Task: estimate the r²SCAN+SOC result for Ta3Ni2Si (Fd-3m) (crystal structure from r2SCAN).
Answer: vF (Fermi-surface average) 1.25 ×10⁵ m/s

Task: estimate the r²SCAN on r²SCAN+rVV10 geometries result for the adsorbed product of the step N-H* + SiMe2(NMe2)2 → N-SiMe2(NMe2)* + HNMe2 on β-Si3N4(0001) with 6.0 NH2 and 6.0 NH per nm² (coverage 0.67 per nm²) (remark: the product may have lower forms).
Answer: change in the vacuum energy level from the adsorbate-free to the adsorbate-covered surface 0.09 eV

Q: What does HISS give for an Au substitutional on Hf in monoclinic hafnium dioxide (P2_1/c) (N↑ − N↓ equivalent to 0 μB at q = -3 and 1 μB at q = -4) (remark: it has rearranged away from the named sites; one charge is never the lowest (negative U); such barriers missed their lab check, and real ones can be far lower)?
A: The classical electron capture barrier at charge -3 from the configuration coordinate diagram is 0.35 eV.

Task: estimate the r²SCAN + a Boltzmann size-effect model result for C49 HfSi2 (Cmcm) ((110) top surface, current in that plane and perpendicular to [001], single crystal with fully diffuse surfaces) (remark: not checked against measurements; its bulk resistivity comes from a calculation that missed its lab check).
Answer: resistivity of a 5 nm wide square wire at 295 K 125 μΩ-cm, resistivity of a 10 nm wide square wire at 295 K 80.3 μΩ-cm and resistivity of a 20 nm wide square wire at 295 K 57.1 μΩ-cm

Q: What does DFT-LDA give for wurtzite Al0.67Sc0.33N:Be (12.5% of cation sites) with compensating N vacancies (4.17% of N sites) (σ = 0, single SQS configuration, Al26Sc16Be6N46)?
A: The vL along c at constant D is 8.25 km/s.

Task: estimate the PBEsol on r²SCAN geometries result for a Ta substitutional on Al in ruthenium monoaluminide (Pm-3m) (remark: not checked against measurements).
Answer: dissolution energy of Ta with elemental bulk Ta and Al as reference states -0.44 eV

Task: estimate the HISS result for O interstitial near the amorphous Al2O3/amorphous InGaZn4O7 interface (7.0 Å into the amorphous InGaZn4O7 from interface 2, bonded to 1 In + 3 Zn at charge +2, bonded to 1 Ga + 2 In + 1 Zn at charge -2) (remark: one site in one model; the defect moves or rebonds away from this site; the same calculation in HSE06 missed its lab check).
Answer: Et − Ev (+2/+1), a-InGaZn4O7 1.25 eV and Et − Ev (+1/0), a-InGaZn4O7 1.35 eV

Task: estimate the ωB97M-V//ωB97X-D3(BJ) result for gaseous WOF4(AsH3) (name: (arsine)tetrafluorooxotungsten).
Answer: arsenic 4p content of the orbital vacated by vertical electron removal 60 %, arsenic 4s content of the orbital vacated by vertical electron removal 10 %, hydrogen 1s content of the orbital vacated by vertical electron removal 10 %, fluorine 2p content of the orbital vacated by vertical electron removal 9 %, oxygen 2p content of the orbital vacated by vertical electron removal 6 % and root-mean-square (RMS) radius of the orbital from which the electron is removed in vertical ionization 1.9 Å

Task: estimate the transition-state theory on r²SCAN+rVV10 result for HfCl4 adsorbed on a full inhibitor layer of butanethiol (bound by BuSH → C4H9* + S* + ½ H2; 2.7 per nm²), less one molecule per cell, on bare W(110) (1.48 nm² cell) (remark: not checked against measurements; with estimated vibrations).
Answer: Arrhenius parameter Ea of molecular desorption at 250 °C 2.10 eV, log10(A_des / s⁻¹) for molecular desorption at 250 °C 18.3, 150 °C rate constant for desorption as the intact molecule, as log10(k/s⁻¹) -6.7, 250 °C rate constant for desorption as the intact molecule, as log10(k/s⁻¹) -1.9 and 350 °C rate constant for desorption as the intact molecule, as log10(k/s⁻¹) 1.3

Q: What does ωB97M-V/C-PCM//B3LYP-D4 with no outer waters give for the aqueous equilibrium [TeO(OH)5]⁻ + C6H8O7 ⇌ [Te(C6H5O7)(OH)4]⁻ + 2 H2O (ligand, in any protonation state: citrate) (remark: not checked against measurements, and ωB97M-V/SMD's mean absolute error on binding constants is 8.1 log units)?
A: The log K at 25 °C is 7.6.

Task: estimate the DFT-LDA result for vacancy-compensated ZB Ga0.75Sc0.25N (2.08% of cation sites and 2.08% of N sites vacant) (σ = 0, single SQS configuration, Ga35Sc12N47) (remark: the same calculation in HSE06 missed its lab check).
Answer: calculated energy gap (counting any defect levels) 0.77 eV

Q: What does optB88-vdW//rev-vdW-DF2 give for the dissociation of adsorbed CH3OH into adsorbed CH3O and H on Ru(0001) (remark: not checked against measurements)?
A: The reaction energy with each species adsorbed separately is -0.65 eV.

Task: estimate the r²SCAN+rVV10 result for the reaction Zr* + 4 F* + NH3(g) → Zr vacancy + ZrF4(NH3)(g) at a top Zr atom (originally bonded to already come out onto the surface, 6.4 Å from its site, and has 6 F) on fluorinated monoclinic ZrO2(-111), with 18.0 F per nm² (in a rebuilt form of the surface, 1.33 nm² cell) (remark: not checked against measurements; the surface has many rebuilt forms, and lower ones may exist; the surface is metastable, as it has a lower form).
Answer: energy of the overall reaction per atom removed 1.47 eV

Q: What does r²SCAN give for an O atom (bonded to 1 In and 3 Zn; 3.47 Å from the defect) at interstitial H (charge -1; as H on metal; nearest metals Zn at 1.6 Å, Zn at 1.8 Å, In at 2.9 Å, Zn at 3.0 Å and In at 3.3 Å) in amorphous In-Ga-Zn oxide (In:Ga:Zn = 1:1:4) (remark: such values missed their lab check; a learned potential made the glass; usually not the lowest form at this charge)?
A: The ¹⁷O quadrupole coupling C_Q (eQV_zz/h) is -4.00 MHz and the asymmetry parameter η of the electric field gradient tensor is 0.74.

Q: What does DFT-LDA give for BaZrO3 (perovskite) ((110) film at -2% biaxial strain, space group Imma, pseudocubic axes a ≤ b, single domain at 0 K and fixed strain) (remark: not checked against measurements)?
A: The smallest principal value of the zero-frequency dielectric tensor is 34.1, the principal static dielectric constant ε2 (ε1 ≤ ε2 ≤ ε3) is 40.9 and the static relative permittivity εr (maximum principal value) is 47.4.

Q: What does HSE06 (partly with r²SCAN force constants) + T-matrix and Boltzmann transport give for La on Zn's site in wurtzite ZnO (P63mc) (charge +1, no free-carrier scattering, 1e20 defects/cm³, 300 K, relaxation-time approximation) (remark: the same calculation in r2SCAN missed its lab check on dopants that give free carriers; the defect's scattering is probably a little low)?
A: The phonon frequency at 50% thermal conductivity accumulation is 2.6 THz and the phonon mean-free-path threshold below which 50% of heat conduction occurs is 48 nm.